Simulation summary

V2CoNiSi8 (vanadium cobalt nickel silicide) (R3m, no. 160) / GGA-PBE / ΔH_f -0.26 eV atom⁻¹
ZrTiN2 (zirconium titanium nitride) (P-6m2, no. 187), initial structure: P-6m2 / SCAN (remark: doubtful: it includes the strain energy of another functional's geometry) / ΔH_f -1.82 eV atom⁻¹
intermetallic LiPtIn2 (Fm-3m, no. 225) / PET-OMAD-S (machine-learned potential) / lowest optical-branch frequency at the BZ center (negative for an imaginary mode) 113.8 cm⁻¹
GdAgSi2 (gadolinium silver silicide) (C2/m, no. 12) / PBE+U / ΔH_f -0.33 eV atom⁻¹
Mg3ZnO4 (magnesium zinc oxide) (P3m1, no. 156), under biaxial strain of +3% in the (11-20) plane / PET-OMAD-S (machine-learned potential) / average volume per atom 12.3 Å³ per atom
Ca2H2ClBr (P4mm, no. 99), biaxially strained by -3% in the (001) plane, cell otherwise fixed / GW (G0W0 from PBE) / calculated minimum vertical band gap 6.106 eV
PbAlAsSe (P4/mmm, no. 123) / GGA-PBEsol / DOS within ~0.2 eV of E_F 0.228 states/eV per atom / Fermi-surface average of v_F 10.07 10⁵ m/s
intermetallic TaCo7 (P4/mmm, no. 123), cell parameters taken from MnCo7 / GGA-PBEsol / average nearest-neighbor distance 2.388 Å / average distance from the Ta site to its 12 nearest neighbors 2.493 Å
SnPbGe2 (tin lead germanide) (R3m, no. 160) / GGA-PBEsol / DOS within ~0.2 eV of E_F 0.133 states/eV per atom
tantalum phosphide (P-62m, no. 189) / PET-OMat-S (machine-learned potential) / modulus of rigidity (Hill average) 38.59 GPa / Hill Young's modulus E_H 107.2 GPa / C11 186.5 GPa / C12 155.7 GPa / C13 123.2 GPa / C33 275.4 GPa
ZnIn2Se4 (I-4) / PBE0@PBE / calculated minimum vertical band gap 2.384 eV [lab value: smallest direct gap = 1.82 eV (thiogallate, 300 K, optical)]
copper cobaltite (R3m, no. 160) / MACE-MPA-0 (machine-learned potential) / average volume per atom 10.0 Å³ per atom
Ga4GeS8 (C2/m, no. 12) / r²SCAN (remark: doubtful: it includes the strain energy of another functional's geometry) / ΔH_f -0.58 eV atom⁻¹
Cd2Zn3SeTe4 (R3m, no. 160), uniaxial [1-100] strain of -2.4%, laterally clamped / GGA-PBEsol / calculated band gap 0.46 eV
InGa3Se3S (P3m1, no. 156), uniaxial [0001] strain of +1.5%, laterally clamped / r2SCAN+rVV10 / electron effective mass 0.16 m_0
Ba2SrCaTi4O12 (I4/mmm, no. 139) / GGA-PBEsol / average volume per atom 12.1 Å³ per atom
BaCuF4 (barium copper fluoride) (Cmc2_1, no. 36), -2% axial strain in the [001] direction / GGA-PBEsol / calculated band gap 0.00 eV
TaW2Ge3Si3 (I4mm, no. 107) / optB88-vdW / DOS within ~0.2 eV of E_F 0.257 states/eV per atom
Li2NbBiO6 (lithium niobium bismuth oxide) (R3, no. 146), -1% axial strain in the [0001] direction / LDA / electron effective mass 0.61 m_0
ReCo2Si7 (rhenium cobalt silicide) (Cmcm, no. 63) / GGA-PBE / ΔH_f -0.27 eV atom⁻¹
intermetallic PdCo (R-3m, no. 166) / PET-OMat-S (machine-learned potential) (remark: not the ground state) / ΔH_f 0.10 eV atom⁻¹
Pb4SSeTe2 (Pmm2, no. 25), under biaxial strain of -1.6% in the (010) plane / PET-OMAD-S (machine-learned potential) / elastic strain energy 6.866 meV atom⁻¹ / average in-plane stress (tensile positive) -2.366 GPa
Sr2HfSnO6 (strontium hafnium tin oxide) (P4/m, no. 83), pressurized to 12 GPa / RPBE / calculated minimum vertical band gap 4.261 eV
Sc2Sb2SeSTe4 (Imm2, no. 44) / PET-OMat-S (machine-learned potential) / ΔH_f -0.44 eV atom⁻¹